DFT results

Sc$_{4}$Bi$_{3}$Te (space group #65), B in an interstitial position by r²SCAN+rVV10 => ΔV$_{rel}$(B_i) 8.7 Å³, change in the cell's net magnetic moment due to a single boron interstitial 0.00 Bohr magnetons
α-strontium metasilicate, B in an interstitial position by DFT (r2SCAN) => ΔV$_{rel}$(B_i) 6.5 Å³, change in the cell's net magnetic moment due to a single boron interstitial 1 Bohr magnetons
MoZn$_{7}$ (space group #225), B in an interstitial position by DFT (r2SCAN) => ΔV$_{rel}$(B_i) 11.2 Å³, change in the cell's net magnetic moment due to a single boron interstitial 0.00 Bohr magnetons
ordered In$_{0.5}$Ga$_{0.5}$O (space group #166), B in an interstitial position by DFT (r2SCAN) => ΔV$_{rel}$(B_i) 28.9 Å³, change in the cell's net magnetic moment due to a single boron interstitial 0.00 Bohr magnetons
CuGe64 (space group R-3m), interstitial B by DFT (r2SCAN) => ΔV$_{rel}$(B_i) 9.5 Å³, change in the cell's net magnetic moment due to a single boron interstitial 0.00 Bohr magnetons
L12 TiAl3 (space group Pm-3m), interstitial B by DFT (r2SCAN) => ΔV$_{rel}$(B_i) 11.0 Å³, change in the cell's net magnetic moment due to a single boron interstitial 0.00 Bohr magnetons
Cd$_{3}$Se$_{2}$S (space group #9), B in an interstitial position by r²SCAN+rVV10 => ΔV$_{rel}$(B_i) 22.8 Å³, change in the cell's net magnetic moment due to a single boron interstitial 0.00 Bohr magnetons
HgSn$_{3}$SbP (space group #11), B in an interstitial position by DFT (r2SCAN) => ΔV$_{rel}$(B_i) 4.3 Å³, change in the cell's net magnetic moment due to a single boron interstitial 0.00 Bohr magnetons
Li$_{5}$As$_{4}$ (space group #12), B in an interstitial position by DFT (r2SCAN) => ΔV$_{rel}$(B_i) 14.7 Å³, change in the cell's net magnetic moment due to a single boron interstitial 0.00 Bohr magnetons
ordered InAs$_{0.875}$P$_{0.125}$ (space group #216), B in an interstitial position by r²SCAN+rVV10 => ΔV$_{rel}$(B_i) 29.6 Å³, change in the cell's net magnetic moment due to a single boron interstitial 0.00 Bohr magnetons
Hf$_{2}$CN (space group #166), B in an interstitial position by DFT (r2SCAN) (remark: with one N atom pushed out of its site) => ΔV$_{rel}$(B_i) 14.0 Å³
Sc$_{2}$Zn$_{3}$Ga$_{3}$ (space group #47), B in an interstitial position by DFT (r2SCAN) => ΔV$_{rel}$(B_i) 2.3 Å³, change in the cell's net magnetic moment due to a single boron interstitial 0.00 Bohr magnetons
Hf$_{2}$TiN$_{3}$ (space group #139), B in an interstitial position by DFT (r2SCAN) => ΔV$_{rel}$(B_i) 11.8 Å³, change in the cell's net magnetic moment due to a single boron interstitial 0.00 Bohr magnetons
IrN2 (space group P21/c), interstitial B by DFT (r2SCAN) => ΔV$_{rel}$(B_i) 11.3 Å³
L12 Cu$_{3}$Al (space group #221), B in an interstitial position by DFT (r2SCAN) => ΔV$_{rel}$(B_i) 9.6 Å³, change in the cell's net magnetic moment due to a single boron interstitial 0.00 Bohr magnetons